Simulation summary

[VO(C2H3O2)(OH)2(H2O)] in water, distorted octahedral, singlet, ligand bound by 2 carboxyl O; ligand, in any protonation state: acetate
functional: B3LYP-D4/C-PCM with no outer waters
V–O coordination distance for the bound carboxyl group: 2.108 Å
V–O(oxo) bond distance: 1.569 Å
V–OH distance: 1.791 Å
V–Ow bond distance: 2.383 Å

aqueous [VO2(C2H4O2)(H2O)3]⁺, distorted octahedral, singlet, ligand bound by 1 carboxyl O, protonated at carboxyl O; ligand, in any protonation state: acetate
functional: B3LYP-D4/C-PCM with no outer waters
V–O coordination distance for the bound carboxyl group: 2.263 Å
shortest bond length from V to oxo: 1.595 Å
longest bond length from V to oxo: 1.622 Å
shortest V–OH2 bond length: 2.050 Å
d_max(V–OH2): 2.203 Å